First-principles data

AM05 run on Ag2InGa2Sn3 (space group No. 21) (remark: doubtful: it includes the strain energy of another functional's geometry) finished: energy of mixing from Ag2In3Sn3 and Ag2Ga3Sn3 in the C222 structure = -2.635 meV/atom